Simulation summary

| crystal | symmetry | system | method | remark | result |
|---|---|---|---|---|---|
| (110) Mn₄FePtNi₄ surface | P4/m | 4.7 Å thick layer | DFT-PBEsol | - | mean nearest-neighbour distance 2.417 Å; distance between the top and bottom atomic planes of the slab 3.719 Å; smallest interatomic separation 2.318 Å |
| (100) MnFeGe surface | Pnma | 12.8 Å thick layer | hybrid DFT (HSE06) | - | net magnetic moment μ 2.01 μB per atom |
| CoNi₂Cu₅ | Pm | neutral vacant Ni site (next to 1 Co, 7 Cu and 4 Ni), simulation box of 32 atoms | hybrid DFT (HSE06) | - | D(E) averaged from about 0.4 eV below to about 0.4 eV above EF 0.252 states/eV per atom; spin polarization ratio near the Fermi energy -15.26 %; net spin magnetic moment per cell 13.87 Bohr magnetons; maximum site-projected spin moment 2.226 Bohr magnetons |
| TiO2 | - | (001) film, about 7 Å thick, with V for the outermost Ti | DFT-PBEsol | - | mean nearest-neighbour distance 1.831 Å; thickness t measured between outermost atomic centres 5.812 Å; nearest-neighbor distance between a substituted site and the rest of the film 1.768 Å |
| ordered In₀.₅Ga₀.₅S | I4/mcm | neutral vacant Ga site, relative to the pure elements, supercell of 32 atoms | PET-OMat-S (machine-learned potential) | - | defect formation enthalpy ΔHf 3.10 eV |
| ordered Si₀.₅Ge₀.₅S₂ | P2₁ | - | PBEsol+D3(BJ) | - | harmonic average of the effective mass of holes over crystal directions 1.486 mₑ |
| (11-20) FrYO₂ surface | P6₃/mmc | 8.9 Å thick layer | BEEF-vdW | - | IP 2.96 eV |
| Tl₂PdBr₄ | P4/mmm | neutral Tl-on-Pd antisite defect, simulation box of 28 atoms | r2SCAN0 | doubtful | calculated widest gap in the density of states around EF 1.610 eV |
| triclinic CaGe₂O₅ | - | Hf substituting for Ca, substituted fraction x = 1/4 | DD-RSH-CAM+SOC | - | calculated widest gap in the density of states around EF 4.332 eV; calculated ε(lowest unoccupied) − ε(highest occupied) 4.332 eV |
| (010) Bi₃SbSe₆ surface | P2₁/m | 4.1 Å thick layer | N12 | - | calculated minimum direct energy gap 1.500 eV |
| CaPbHf2O6 | Imm2 | Ag substituting for Ca, 1 in 4 | DFT-PBEsol | doubtful | net spin magnetic moment per cell 0.000 Bohr magnetons; maximum site-projected spin moment 0.000 Bohr magnetons |
| YSc₃In₂N₆ | P-3m1 | neutral Sc-on-In antisite defect, relative to the pure elements, supercell of 36 atoms | SCAN+rVV10 | doubtful: it includes the strain energy of another functional's geometry | defect formation enthalpy ΔHf -4.49 eV |
| Y2CS | P63/mmc | Si substituting for C, 1 in 8 | DFT-PBEsol | - | substitution energy 0.83 eV |
| alpha-germanium monosulfide | - | Sb substituting for Ge, substituted fraction x = 1/16 | DFT (r2SCAN) | doubtful: it includes the strain energy of another functional's geometry | substitution energy 1.04 eV |
| strontium pyroniobate | C2/m | - | DFT-PBEsol | - | lowest optical-branch frequency at the BZ center (negative for an imaginary mode) 84.45 cm^-1 |
| BaPdPb3 | Fmm2 | - | DFT (r2SCAN) | - | V/N 30.1 Å^3/atom |